Calculated properties

HSE06 with spin-orbit coupling predicts that Bi3OTe3 (space group P63/m) has a HSE06 energy gap without minus with spin-orbit interaction of 0.00 eV. r2SCAN gives ordered Hf0.5Zr0.5NI0.5Br0.5 (space group P21/m) an E_form of -1.78 eV per atom. r2SCAN gives CsNb5W4Si18N36 (space group Cm) a theoretical density of 4.47 g/cc, an energy relative to competing phases of 38 meV atom⁻¹, an E_coh of 6.17 eV per atom and a density of states at the Fermi level of 0.10 per eV per atom. r2SCAN gives the (100) PtGe3O8 surface (space group P-421m) a surface energy σ of 1.42 J/m2. r2SCAN predicts that Ca3Lu4O9 (space group C2/m) has a shear modulus of elasticity of 65 GPa and an elastic modulus of 169 GPa. a learned potential, on slabs that it relaxed and DFT didn't gives Ga4Si9P10Te3 (space group Pm-3) a ⟨γ⟩_Wulff (MLIP-relaxed slabs, not DFT-relaxed) of 0.67 J/m2, an area fraction of the dominant facet family in the Wulff shape (MLIP-relaxed slabs, no DFT relaxation) of 77 %, a Wulff shape flatness (MLIP-relaxed slabs, no DFT relaxation) of 1, an equilibrium crystal shape (ECS) elongation from MLFF-relaxed slabs without DFT relaxation of 1 and a sphericity of the equilibrium crystal shape from slabs relaxed with a machine-learning potential rather than DFT of 0.96. r2SCAN predicts that Bi5Ga2O12 (space group C2/m) has a bulk modulus B_0 of 129 GPa. HSE06 gives Cu2ThTi2O7 (space group C2/m) (elements: metals) a lowest antisite pair formation energy of 2.94 eV. HSE06 predicts that Ca2WO5 (space group P21/c) has an E_form of -2.74 eV per atom. r2SCAN predicts that the (0001) Tl2SrO2 surface (space group R-3m) has an ionization energy of 5.18 eV. optB86b-vdW gives Mo2TeI2 (space group Cmcm) a calculated smallest direct bandgap minus fundamental bandgap of an isolated layer of 0.00 eV, a monolayer ionization potential of 4.36 eV, a vacuum potential step across an isolated monolayer of 0.00 eV, a calculated bandgap difference ΔE_g (isolated layer minus bulk crystal) of 0.01 eV and a 2D magnetization M_2D of a freestanding layer of 0 μB per nm². r2SCAN predicts that K3Fe2Co10As36 (space group P1) has a theoretical density of 6.83 g/cc, an energy relative to competing phases of 23 meV atom⁻¹, an E_coh of 3.48 eV per atom and a density of states at the Fermi level of 0.21 per eV per atom. r2SCAN gives RuSbTe (space group Pnma) an average volume per atom of 23.7 Å^3/atom. r2SCAN+rVV10 gives Y8Bi7Te9 (space group Cmm2) an average volume per atom of 29.4 Å^3/atom. r2SCAN predicts that BN (space group P63/mmc) has a r2SCAN electronic dielectric constant of 3.60. As measured, BN (P63/mmc) has an electronic permittivity of 4.95 (hexagonal, in the basal plane, 300 K). r2SCAN+rVV10 predicts that a (0001)-oriented surface of Sn2O3 (ditin trioxide) (space group R-3) has an ionization energy of 5.61 eV. r2SCAN gives the (201) AgCu3O4 surface (space group Pmmm) a surface energy σ of 0.56 J/m2. r2SCAN predicts that the (100) ordered Ta0.75Nb0.25Re surface (space group I4/mmm) has a surface energy σ of 3.38 J/m2. r2SCAN+U predicts that SmAg7Mn7InF48 (space group P1) (remark: 4f moments left out) has a largest site-resolved magnetic moment of 2.47 μ_B, a volume magnetization μ_0M of 0.19 T and an energy by which FM order is favored over the best competing order of -12 meV per magnetic atom. r2SCAN+rVV10 gives CsTi2W5Bi (space group P4/nmm) a theoretical density of 11.38 g/cc, an energy relative to competing phases of 92 meV atom⁻¹, an E_coh of 6.23 eV per atom and a density of states at the Fermi level of 0.53 per eV per atom. r2SCAN predicts that the (41-50) surface of Ti6Ru7Be (space group R-3) has a surface energy σ of 2.91 J/m2. derived from HSE06, and from the study of a defect (r2SCAN+rVV10, against HSE06's band edges, with one trapped carrier's self-interaction removed) gives Zn substituting for In (ZnIn) in InOCl (indium oxide chloride) (space group Pmmn) an energy separation between the dopant's acceptor level and the closer band edge of 1.41 eV. r2SCAN gives the (201) RbIn31 surface (space group I4/mmm) an electron work function of 3.68 eV. r2SCAN+rVV10 gives LiGeO2F (space group Pnma) an average volume per atom of 8.8 Å^3/atom.